Computed values

## PdSe2O5 [C2/c], under biaxial strain of -2% in the (010) plane
DFT (LDA) results
energy relative to the unstrained cell: 3.055 meV/atom
mean in-plane stress, positive in tension: -2.077 GPa

## TiNbGe2Si2 [F222]
AM05 results
volume: 15 Å³/atom

## BaSrZr2O6 [Amm2], +1.5% uniaxial strain along [010], other dimensions held
DFT (LDA) results
computed band gap: 3.1 eV

## ordered Hg0.5Zn0.5S [R3m], under biaxial strain of +2% in the (0001) plane
DFT (LDA) results
volume: 22 Å³/atom

## ordered LaRu3Si0.5Ge1.5 [P-6m2], under biaxial strain of -2.4% in the (0001) plane
DFT-PBEsol results
strain normal to the (0001) plane: 2.020 %

## AgCuO4 [Imma]
DFT-PBE results
longest distance from O to its first shell of neighbours: 2.076 Å

## CsMnO2 [Cmce]
PBE+U results
volume: 21 Å³/atom

## CoNiGeSi [P2_1], under biaxial strain of +1.6% in the (001) plane
revPBE results
density of states within about 0.2 eV of the Fermi level: 0.501 states/eV per atom

## Lu2CoAl8 [P4/mmm]
DFT (LDA) results
remark: doubtful: it includes the strain energy of another functional's geometry
energy of formation: -0.5 eV/atom

## ordered FeS0.5Te0.25Se0.25 [P-6m2]
DFT-PBEsol results
remark: doubtful
lattice constant a: 3.385 Å
lattice constant c: 10.88 Å

## ScCu2GaO4 [P-3m1]
mBJ results
computed smallest direct gap: 2.497 eV

## Ta2MoReS8 [Cm]
r2SCAN+D3(BJ) results
computed band gap: 0.0 eV

## WHf2VO8 [Pm], constrained to the WTi2VO8 lattice
DFT-PBEsol results
density of states within about 0.4 eV of the Fermi level: 0.300 states/eV per atom
spin polarisation near the Fermi level: 49.94 %
largest spin moment on one atom: 1.194 μB

## ScInAlN3 [Cm], under biaxial strain of -3.6% in the (001) plane
r2SCAN+rVV10 results
computed band gap: 2.1 eV

## Ta2O5 [Cmmm], under biaxial strain of +1% in the (100) plane
DFT-PBE results
hole mass (harmonic mean over directions): 2.291 m_e
energy relative to the unstrained cell: 3.884 meV/atom
mean in-plane stress, positive in tension: 4.585 GPa

## Pb2TiSnO6 [Fm-3m]
DFT-PBEsol results
lattice constant a: 7.992 Å
density: 8.808 g/cm³
mean distance to the nearest neighbour: 2.134 Å
shortest distance from O to its first shell of neighbours: 1.949 Å
longest distance from O to its first shell of neighbours: 2.047 Å